Computed values

crystal & symmetry & system & functional & result \\
\hline
C$_{13}$H$_{11}$N$_3$O$_3$ & Pc, monoclinic & - & r²SCAN+rVV10 & energy spacing of the two uppermost valence bands 0.00 eV \\
ZrNb$_5$C$_4$ & C2/m, monoclinic & - & DFT-r2SCAN & formation energy from the elements -0.6 eV atom⁻¹ \\
K$_2$Na$_2$OsO$_6$ & C2/m, monoclinic & - & DFT-r2SCAN & calculated E$_g$ 1.6 eV \\
Ni$_6$OF$_{11}$ & Amm2, orthorhombic & - & r²SCAN+U & average electron effective mass 6.70 mₑ \\
Zr$_6$CuSn$_2$ & P-62m, hexagonal & - & DFT-r2SCAN & formation energy from the elements -0.4 eV atom⁻¹ \\
CmMo$_2$O$_7$F & P2/c, monoclinic & - & DFT-r2SCAN & energy above the convex hull 18 meV per atom; cohesive energy of the solid 5.87 eV atom⁻¹; crystal density 5.51 g/cm3; total moment μ$_{tot}$ 0.00 μB per formula unit; heat of formation with spin-orbit effects included -2.610 eV atom⁻¹ \\
Sc$_7$Te & Cmcm, orthorhombic & - & DFT-r2SCAN & Sc–Te nearest-neighbor distance 2.94 Å; Sc–Sc nearest-neighbor distance 3.09 Å \\
Sc$_5$InGa$_3$ & P6$_3$/mcm, hexagonal & - & DFT-r2SCAN & Ga NQCC (absolute value) 22.8 MHz; highest Ga NQR frequency 11.4 MHz \\
KAcPtO$_3$ & C2/m, monoclinic & - & DFT-r2SCAN & energy spacing of the two uppermost valence bands 0.34 eV \\
YNi$_4$Sn & Cmmm, orthorhombic & 119Sn Mössbauer spectrum & DFT-r2SCAN & Sn IS vs. CaSnO$_3$ or SnO$_2$ 1.49 mm/s; Mössbauer quadrupole splitting of tin 0.68 mm/s; principal component of the electric field gradient at the tin site -8.18 ×10²¹ V/m²; EFG asymmetry parameter η at the Sn site 0.16 \\
LaYRhAg & F-43m, cubic & - & DFT-r2SCAN & K$_0$ 82 GPa \\
Rb$_2$MoBr$_2$F$_4$ & I4/mmm, tetragonal & - & r²SCAN+U+rVV10 shifted to the HSE06 gap & n$_∞$ 1.65; high-frequency dielectric constant 2.74; real refractive index (589 nm) 1.69; optical birefringence (λ → ∞) 0.160; birefringence at 589 nm 0.192; photon energy hν at the 1 per micron onset of direct absorption 4.05 eV \\